| compound | space group | system | theory | remark | result |
|---|---|---|---|---|---|
| intermetallic VPt5Ni6 | Immm, #71 | neutral Pt vacancy (Vac_Pt) (site 3 of 3), 36 atoms per supercell | HSE03 | - | density of electronic states g(E) within roughly 0.4 eV on either side of the Fermi level 0.847 states/eV per atom |
| intermetallic Ag3Al5 | P2/m, #10 | neutral Ag vacancy (V_Ag) (next to 6 Ag and 6 Al), 32 atoms per supercell | optB88-vdW | - | density of electronic states g(E) within roughly 0.4 eV on either side of the Fermi level 0.314 states/eV per atom |
| hafnium indium nitride (Hf2InN) | P6_3/mmc, #194 | Nb-on-Hf substitution (Nb_Hf), on 1 of 16 sublattice sites | PBEsol | - | density of electronic states g(E) within roughly 0.4 eV on either side of the Fermi level 0.351 states/eV per atom |
| La4PoTe3 | Pm-3m | neutral Te vacancy, 32-atom cell | r2SCAN | - | density of electronic states g(E) within roughly 0.4 eV on either side of the Fermi level 0.737 states/eV per atom |
| intermetallic SrRhZnIn | R3m, #160 | Au-on-Rh substitution (Au_Rh), on 1 of 8 sublattice sites | PBEsol | - | density of electronic states g(E) within roughly 0.4 eV on either side of the Fermi level 0.567 states/eV per atom |
| intermetallic MoIr3 | P6_3/mmc, #194 | Be-on-Ir substitution (Be_Ir), on 1 of 18 sublattice sites | vdW-DF3-opt1 | - | density of electronic states g(E) within roughly 0.4 eV on either side of the Fermi level 0.651 states/eV per atom |
| CuAl2-type NiTa2 | - | Au-on-Ni substitution (Au_Ni), on 1 of 8 sublattice sites | optB88-vdW | - | density of electronic states g(E) within roughly 0.4 eV on either side of the Fermi level 0.911 states/eV per atom |
| molybdenum phosphide (MoP) | P3m1, #156 | Br-on-P substitution (Br_P), on 1 of 18 sublattice sites | r2SCAN+D3(BJ)-ATM | - | density of electronic states g(E) within roughly 0.4 eV on either side of the Fermi level 0.376 states/eV per atom |
| intermetallic Zr2V3Al | R-3m, #166 | - | HSE06 | - | density of electronic states g(E) within roughly 0.4 eV on either side of the Fermi level 1.165 states/eV per atom |
| B2 CoSi | - | In-on-Co substitution (In_Co), dopant: In, 12.5% | PBEsol | - | density of electronic states g(E) within roughly 0.4 eV on either side of the Fermi level 0.765 states/eV per atom; spin polarization around the Fermi energy -5.43 %; largest local spin magnetic moment μ_spin 0.082 μB |
| intermetallic TiFe3Al2 | P4/mmm, #123 | neutral Al vacancy (V_Al), 24 atoms per supercell | r2SCAN | - | density of electronic states g(E) within roughly 0.4 eV on either side of the Fermi level 0.594 states/eV per atom; spin polarization around the Fermi energy -42.00 %; net spin magnetisation per cell 12.35 μB; largest local spin magnetic moment μ_spin 2.394 μB |
| titanium gallium nitride (Ti4GaN2) | Cmcm, #63 | O-on-N substitution (O_N), dopant: O, 12.5% | LDA | - | density of electronic states g(E) within roughly 0.4 eV on either side of the Fermi level 0.497 states/eV per atom |
| MgAgZn2Se4 | I-42m | Hg substituting for Zn, 1 in 8 | rev-vdW-DF2 | - | density of electronic states g(E) within roughly 0.4 eV on either side of the Fermi level 0.522 states/eV per atom |
| BiSc4AsSe2 | P2/m, #10 | S-on-Se substitution (S_Se) (site 2 of 2), on 1 of 8 sublattice sites | LDA | - | density of electronic states g(E) within roughly 0.4 eV on either side of the Fermi level 0.462 states/eV per atom |
| niobium platinum germanide (NbPtGe) | P2_1/m, #11 | neutral Nb vacancy (V_Nb) (next to 5 Ge and 5 Pt), 36 atoms per supercell | PBEsol | - | density of electronic states g(E) within roughly 0.4 eV on either side of the Fermi level 0.572 states/eV per atom |
| 6H-BaFeO3 | P63/mmc | neutral Fe vacancy (site 1 of 2), 30-atom cell | HSE06 | doubtful: the run may have ended in a false, metastable or unconverged electronic or spin state | density of electronic states g(E) within roughly 0.4 eV on either side of the Fermi level 0.246 states/eV per atom; spin polarization around the Fermi energy -49.63 %; net spin magnetisation per cell 18 μB; largest local spin magnetic moment μ_spin 4.024 μB |